DFT results

Formula & Symmetry & System & Method & Ionization energy [eV] \\
\hline
YAgTe$_{2}$ & P-42$_{1}$m & (100)-oriented surface, t$_{film}$ = 13.8 Å & HSE06@PBE & 5.74 \\